Simulation summary

When monoclinic YScSi2O7 in C2 (using the ScInSi2O7 cell parameters) is calculated with r²SCAN, the hole mass (harmonic mean over directions) is 2.836 m_e.

When SICl in R-3 is calculated with r²SCAN+rVV10, the hole mass (harmonic mean over directions) is 0.945 m_e.

When trigonal TiSiO4 in P-3m1 is calculated with PBE, the hole mass (harmonic mean over directions) is 1.159 m_e.

We ran PBEsol on rhombohedral Ti2InLiO6 in R3 (remark: doubtful) and found that its hole mass (harmonic mean over directions) is 1.566 m_e.

We ran LDA on an atomically thin sheet of GaIn3Se3S (+1.2% in-plane biaxial strain) (remark: doubtful) and found that its hole mass (harmonic mean over directions) is 5.411 m_e.

When MgCd2ZnS4 in P3m1 (+1.6% uniaxial strain along [11-20]) is calculated with LDA, the hole mass (harmonic mean over directions) is 0.449 m_e.

When CuAu-ordered GaP0.5As0.5 is calculated with PBEsol, the hole mass (harmonic mean over directions) is 0.143 m_e.

When Al7As4Sb3 in R3m (-4.5% biaxial strain in the (0001) plane, other dimensions held) is calculated with PBE (remark: doubtful: the gap is so narrow that the bands may be inverted), the hole mass (harmonic mean over directions) is 0.282 m_e.

When orthorhombic ordered Mo0.75W0.25Te2 in Imm2 is calculated with SCAN (remark: doubtful), the hole mass (harmonic mean over directions) is 0.611 m_e.

We ran BLYP on cubic Ti2SrBaO6 in Fm-3m and found that its hole mass (harmonic mean over directions) is 1.147 m_e.

When SnSc2HfO6 in P4/mmm (at 6 GPa) is calculated with PBE (remark: doubtful), the hole mass (harmonic mean over directions) is 1.147 m_e.

When B2NP in P-6m2 is calculated with GLLB-SC (remark: doubtful), the hole mass (harmonic mean over directions) is 0.103 m_e.